DFT results

NbO2 (P2/c) by r2SCAN+SOC (remark: The undoped crystal's own electrons and holes change the coefficient by 10 μV/K or more up to 10²¹ per cm³ at 300 K, up to 10²¹ at 600 K and up to 10²¹ at 900 K, and the second set's often at heavier doping and lower temperature too. Those values, of which some even have their sign reversed, hang on the overlap, and on giving electrons and holes the same relaxation time. r2SCAN can close a real gap) → undoped Seebeck coefficient (300 K) 8 μV/K, undoped Seebeck coefficient (600 K) 1 μV/K, undoped Seebeck coefficient (900 K) -5 μV/K